Simulation summary

Within r2SCAN+rVV10, Al4As2S3 (Cc, #9) is found to have a formation energy of -0.94 eV per atom.

spinel ZIS was studied in G0W0 from r2SCAN (with r2SCAN's spin-orbit coupling added), where its theoretical min. direct gap (G0W0, incl. SOC) equals 2.71 eV and its theoretical energy difference between the lowest direct and fundamental quasiparticle gaps (G₀W₀ including spin–orbit coupling) equals 0.12 eV.

Ca7Cl28Ge4 (P-1, #2) was studied in r2SCAN+rVV10, where its net magnetization equals 0.00 μ_B/atom.

Within r²SCAN, the (110) surface of Gd2Ti2O7 (Fd-3m) is found to have a surface energy γ of 1.24 J/m².

calcium orthostannate (Pbam, #55) (wavelength: 193, thickness: 2000, diameter: 80, bias: 5, gap: HSE06, bands: semilocal) was studied in AMSET (on r2SCAN's bands), where its electron drift mobility in the photodiode equals 99.3 cm² V⁻¹ s⁻¹ and its μ_p in the photodiode equals 3.6 cm² V⁻¹ s⁻¹.

Within rev-vdW-DF2, Bi2Ga2Te5 (P-3m1) is found to have a theoretical energy gap of 0.10 eV.

Within r²SCAN, the (010) surface of ScPtCd (Cmcm) is found to have a work function φ of 3.63 eV.

Within r²SCAN, the (110) surface of TiMoSb3 (P-4c2) is found to have a surface energy γ of 1.03 J/m².